Computed values

Crystal; System; Method; Remark; Result
dried a-SiO2 slab with a free OH coverage of 1.4 nm⁻² and strained Si exposed at the surface; Si atom (bonded to 3 H and N) of intact adsorbed SiH3(NiPr2), coverage 0.69 per nm²; HSE06 ΔSCF on r2SCAN+rVV10 geometries; "not checked against measurements; one small patch, and a learned potential made the glass; the surface is metastable, as it has a lower form; at best metastable, as a reacted form is lower"; Si 2p3/2 CLS (reference: Si bonded to 3 H and N in SiH3(NiPr2) gas) 0.96 eV
monoclinic HfO2(-111) hydroxylated to 2.3 bridged and 2.3 terminal OH groups/nm²; Si atom (bonded to 3 O and C, and to O of the surface) of intact adsorbed SiPh(OMe)3, coverage 0.76 per nm²; r2SCAN ΔSCF on r2SCAN+rVV10 geometries; not checked against measurements; "core-level Si 2p3/2 binding-energy shift (relative to Si bonded to 3 O and C in gaseous SiPh(OMe)3) 0.07 eV; initial-state part of the Si 2p3/2 shift (relative to Si bonded to 3 O and C in gaseous SiPh(OMe)3) 1.34 eV; final-state (screening) part of the Si 2p3/2 shift (relative to Si bonded to 3 O and C in gaseous SiPh(OMe)3) -1.27 eV"
Si(100)-p(2×2) (clean, buckled dimers); "Si atom (in C6H15O3Si; bonded to H and 3 O) of reacted Si(OEt)4 (split into C6H15O3Si (on Si) and C2H5O (on Si)), coverage 0.85 per nm²"; r2SCAN ΔSCF on r2SCAN+rVV10 geometries; "not checked against measurements; other products may be lower"; "core-level Si 2p3/2 binding-energy shift (relative to Si bonded to 4 O in gaseous Si(OEt)4) 0.68 eV; initial-state part of the Si 2p3/2 shift (relative to Si bonded to 4 O in gaseous Si(OEt)4) 2.23 eV; final-state (screening) part of the Si 2p3/2 shift (relative to Si bonded to 4 O in gaseous Si(OEt)4) -1.55 eV"
clean Ru(0001) surface; "Si atom (in H3NSi3; bonded to H and N, and to 2 Ru of the surface; one of 2 alike) of reacted trisilylamine (split into H6NSi3 (on Ru) and 3 × H (on Ru)), coverage 0.99 per nm²"; RPBE ΔSCF on r2SCAN+rVV10 geometries; "not checked against measurements; other products may be lower"; Si 2p3/2 binding energy shift relative to Si bonded to 3 H and N in gas-phase SiH3(NSi2H6), with the work function of the adsorbate-free surface added -2.23 eV
hydroxyl-covered (0001) face of alpha-Al2O3 bearing 15.3 bridged OH groups per square nanometre; Si atom (bonded to 4 F, and to O of the surface) of intact adsorbed SiF4, coverage 0.73 per nm²; r2SCAN ΔSCF on r2SCAN+rVV10 geometries; "not checked against measurements; a bond of the surface opens"; "Si 2p3/2 BE shift from Si with 4 bonded F neighbors in SiF4 vapor -3.50 eV; Si 2p3/2 initial-state shift vs. Si bound to 4 F in SiF4(g) -1.84 eV; Si 2p3/2 core-level shift minus its initial-state part, relative to Si bonded to 4 F in gas-phase SiF4 -1.66 eV"